{"compound": "monoclinic (P21/c) HfO2 with Sc on 6.25% of the cation sites and H on 3.12% of the anion sites", "system": "stress-free, one quasi-random Hf30Sc2O62H2 cell", "method": "r²SCAN+rVV10", "average QTAIM atomic charge of Sc [e]": 2.11, "average QTAIM atomic charge of Hf [e]": 2.72, "average QTAIM atomic charge of O [e]": -1.36, "average QTAIM atomic charge of H [e]": -0.63}